In3B3N5As in P3m1
functional: revPBE
density of states within about 0.4 eV of the Fermi energy: 0.170 states/eV per atom

VO2 in I41/amd
functional: r2SCAN
density of states within about 0.4 eV of the Fermi energy: 0.559 states/eV per atom
degree of spin polarisation around EF: 99.97 %
largest on-site spin moment: 1.144 μ_B

InAuO (indium gold oxide) in Cmme
functional: LDA
density of states within about 0.4 eV of the Fermi energy: 0.144 states/eV per atom

Al6NP3Sb2 in P3m1, under 1.5 GPa pressure
functional: r2SCAN
density of states within about 0.4 eV of the Fermi energy: 0.081 states/eV per atom

WHfIr2O8 (tungsten hafnium iridium oxide) in Pmmm
functional: PBEsol
density of states within about 0.4 eV of the Fermi energy: 0.411 states/eV per atom

CuSi4 (copper silicide) in Ccce
functional: PBE
density of states within about 0.4 eV of the Fermi energy: 0.320 states/eV per atom

ZrMo3Si8 (zirconium molybdenum silicide) in C222
functional: LDA
density of states within about 0.4 eV of the Fermi energy: 0.409 states/eV per atom

Al3V3N8 (aluminum vanadium nitride) in P-6, -0.8% [1-100] uniaxial strain
functional: PBEsol
remark: doubtful
density of states within about 0.4 eV of the Fermi energy: 0.164 states/eV per atom

ordered W0.6Mo0.4Si2 in Fmmm
functional: r2SCAN
density of states within about 0.4 eV of the Fermi energy: 0.096 states/eV per atom

HfSn3Se8 in I-42m, +1.5% biaxial strain in the (001) plane, other dimensions held
functional: PBEsol
density of states within about 0.4 eV of the Fermi energy: 0.322 states/eV per atom
E(ε) − E(0): 5.531 meV atom⁻¹
half-trace of the in-plane stress tensor (compression negative): 2.280 GPa

TiNbC2 (titanium niobium carbide) in P4/mmm
functional: PBEsol
density of states within about 0.4 eV of the Fermi energy: 0.318 states/eV per atom
ΔE vs. R-3m order: 1.263 meV atom⁻¹

ordered Sn0.5Si4.5C in Cm, -1% [010] uniaxial strain
functional: GFN1-xTB (tight binding)
density of states within about 0.4 eV of the Fermi energy: 0.131 states/eV per atom
E(ε) − E(0): 0.841 meV atom⁻¹
stress along the uniaxial loading direction (positive for tension): -1.178 GPa